Simulation summary

- Pb6S5Se in P-3m1, +3% (0001) biaxial strain: GGA-PBE (remark: doubtful: the gap is so narrow that the bands may be inverted) hole mass (harmonic mean over directions) 0.158 m_e
- Cd2AsCl in P3m1: GGA-PBE formation energy -0.41 eV per atom
- AlInSc4N6 in C2/m: PET-OMat-S (machine-learned potential) shear modulus (Hill average) 121.2 GPa, Young's modulus (Hill average) 300.5 GPa, Poisson's ratio (Hill average) 0.239, longitudinal speed of sound in a polycrystal 8.435 km/s, transverse speed of sound in a polycrystal 4.937 km/s, elastic Debye temperature 726.5 K
- SnPbSTe in R3m, -0.5% (0001) biaxial strain: GGA-PBEsol energy relative to the unstrained cell 0.321 meV/atom, mean in-plane stress, positive in tension -0.361 GPa
- Cd6S5Se in P3m1: HSE06@PBE calculated smallest direct gap 1.701 eV
- MoNbTa4C2N4 in P3m1: MACE-MPA-0 (machine-learned potential) shear modulus (Hill average) 115.0 GPa, Young's modulus (Hill average) 309.8 GPa, elastic constant C11 564.7 GPa, elastic constant C12 257.6 GPa, elastic constant C13 199.0 GPa, elastic constant C33 606.6 GPa
- Tl2Ge2Br3I3 in Cm: GGA-PBEsol density 5.235 g/cm³, mean distance to the nearest neighbour 2.778 Å, lattice constant a 8.173 Å, lattice constant b 7.985 Å, lattice constant c 11.46 Å, β of the conventional cell 95.25 °
- ordered MoS1.5Se0.5 in Cm: rev-vdW-DF2 calculated smallest direct gap 1.488 eV